{"formula": "HfWZr2Si4", "sg": "Pmm2", "xc": "hybrid DFT (HSE06)", "near-Fermi-level density of states (DOS, window half-width ≈ 0.2 eV) [states/eV per atom]": 0.348}
{"formula": "ordered Hf0.5Zr1.5NiGeSi", "sg": "Cm", "case": "-3% biaxial strain in the (010) plane", "xc": "DFT (r2SCAN)", "remark": "doubtful: the average over energy may be far from the value at the Fermi level itself, and can even change the other way", "near-Fermi-level density of states (DOS, window half-width ≈ 0.2 eV) [states/eV per atom]": 0.459}
{"formula": "Ag2Zn3In3", "sg": "R32", "xc": "DFT (PBEsol)", "remark": "doubtful", "near-Fermi-level density of states (DOS, window half-width ≈ 0.2 eV) [states/eV per atom]": 0.207}
{"formula": "Ti3Mo5", "sg": "P4/mmm", "case": "+2.4% biaxial strain in the (110) plane", "xc": "DFT (LDA)", "near-Fermi-level density of states (DOS, window half-width ≈ 0.2 eV) [states/eV per atom]": 1.073}
{"formula": "Sn6CuTeSe", "sg": "P-6", "xc": "hybrid DFT (HSE06)", "near-Fermi-level density of states (DOS, window half-width ≈ 0.2 eV) [states/eV per atom]": 0.424}
{"formula": "Al4MnCu", "sg": "P4/mmm", "xc": "hybrid DFT (HSE06)", "near-Fermi-level density of states (DOS, window half-width ≈ 0.2 eV) [states/eV per atom]": 0.101}
{"formula": "V6CO2", "sg": "P-31m", "xc": "DFT (r2SCAN)", "near-Fermi-level density of states (DOS, window half-width ≈ 0.2 eV) [states/eV per atom]": 0.765, "GH [GPa]": 93.62, "Hill-averaged Young's modulus [GPa]": 249.8, "C11 [GPa]": 355.1, "C12 [GPa]": 188.9, "C13 [GPa]": 201.9}
{"formula": "MoCu5", "sg": "Cmmm", "xc": "BEEF-vdW", "near-Fermi-level density of states (DOS, window half-width ≈ 0.2 eV) [states/eV per atom]": 0.570}
{"formula": "TiNb4", "sg": "I4/m", "xc": "DFT (PBEsol)", "near-Fermi-level density of states (DOS, window half-width ≈ 0.2 eV) [states/eV per atom]": 1.571}
{"formula": "Ag2Al", "sg": "Pmmn", "case": "-0.5% biaxial strain in the (001) plane", "xc": "DFT (PBEsol)", "near-Fermi-level density of states (DOS, window half-width ≈ 0.2 eV) [states/eV per atom]": 0.314, "energy relative to the unstrained structure [meV per atom]": 0.349, "average in-plane stress (σxx + σyy)/2 (tensile > 0) [GPa]": -0.784}
{"formula": "UBiTe", "sg": "P4/nmm", "case": "+3% biaxial strain in the (001) plane, other dimensions held", "xc": "DFT (r2SCAN)", "near-Fermi-level density of states (DOS, window half-width ≈ 0.2 eV) [states/eV per atom]": 0.872, "near-EF spin polarization [%]": 79.28, "largest single-site spin moment (m_max) [Bohr magnetons]": 2.746, "energy relative to the unstrained structure [meV per atom]": 25.62, "average in-plane stress (σxx + σyy)/2 (tensile > 0) [GPa]": 4.044}
{"formula": "Au2CuIn", "sg": "P4/mmm", "case": "on the lattice of Ni2CuIn", "xc": "PBEsol+SOC", "near-Fermi-level density of states (DOS, window half-width ≈ 0.2 eV) [states/eV per atom]": 0.249}
{"formula": "SnZrSe2Te2", "sg": "Cm", "case": "-3.6% biaxial strain in the (100) plane", "xc": "r2SCAN+D3(BJ)", "near-Fermi-level density of states (DOS, window half-width ≈ 0.2 eV) [states/eV per atom]": 0.235, "energy relative to the unstrained structure [meV per atom]": 25.99, "average in-plane stress (σxx + σyy)/2 (tensile > 0) [GPa]": -4.093}
{"formula": "Sc5GaTe4", "sg": "I4/m", "xc": "DFT (PBEsol)", "near-Fermi-level density of states (DOS, window half-width ≈ 0.2 eV) [states/eV per atom]": 0.494}
{"formula": "Hf2VS6", "sg": "R-3", "case": "+3% biaxial strain in the (0001) plane", "xc": "rev-vdW-DF2", "near-Fermi-level density of states (DOS, window half-width ≈ 0.2 eV) [states/eV per atom]": 0.557, "near-EF spin polarization [%]": 94.40, "largest single-site spin moment (m_max) [Bohr magnetons]": 1.117, "energy relative to the unstrained structure [meV per atom]": 16.16, "average in-plane stress (σxx + σyy)/2 (tensile > 0) [GPa]": 4.183}
{"formula": "W2VS3Se3", "sg": "Cm", "xc": "DFT (LDA)", "near-Fermi-level density of states (DOS, window half-width ≈ 0.2 eV) [states/eV per atom]": 0.393}
{"formula": "Ni2AlB2", "sg": "Cmmm", "xc": "v2-sregTM", "near-Fermi-level density of states (DOS, window half-width ≈ 0.2 eV) [states/eV per atom]": 0.238}
{"formula": "ZrNi2Al5", "sg": "I4/mmm", "xc": "DFT (PBEsol)", "near-Fermi-level density of states (DOS, window half-width ≈ 0.2 eV) [states/eV per atom]": 0.305}
{"formula": "half-Heusler MgCuSb", "sg": "F-43m", "case": "-1.5% biaxial strain in the (001) plane", "xc": "LAK", "near-Fermi-level density of states (DOS, window half-width ≈ 0.2 eV) [states/eV per atom]": 0.120, "energy relative to the unstrained structure [meV per atom]": 3.253, "average in-plane stress (σxx + σyy)/2 (tensile > 0) [GPa]": -1.706}
{"formula": "PoSe3", "sg": "Im-3m", "case": "+2.25% biaxial strain in the (001) plane, other dimensions held", "xc": "PBEsol+SOC", "near-Fermi-level density of states (DOS, window half-width ≈ 0.2 eV) [states/eV per atom]": 0.567, "average vF [10⁵ m/s]": 10.38}
{"formula": "BaIrGeO6", "sg": "P312", "case": "-1% biaxial strain in the (0001) plane", "xc": "vdW-DF-C09", "near-Fermi-level density of states (DOS, window half-width ≈ 0.2 eV) [states/eV per atom]": 0.685, "near-EF spin polarization [%]": 33.20, "largest single-site spin moment (m_max) [Bohr magnetons]": 0.721}
{"formula": "SrCu2O3", "sg": "Cmmm", "case": "+2.4% shear strain between [001] and [010]", "xc": "DFT (PBEsol)", "near-Fermi-level density of states (DOS, window half-width ≈ 0.2 eV) [states/eV per atom]": 0.312, "energy relative to the unstrained structure [meV per atom]": 0.440, "shearing stress (τ) [GPa]": 0.442}
{"formula": "Nb2SiC", "sg": "P63/mmc", "xc": "OFR2", "near-Fermi-level density of states (DOS, window half-width ≈ 0.2 eV) [states/eV per atom]": 0.343}
{"formula": "NiAu2InBi", "sg": "P3m1", "xc": "DFT (PBEsol)", "near-Fermi-level density of states (DOS, window half-width ≈ 0.2 eV) [states/eV per atom]": 0.553}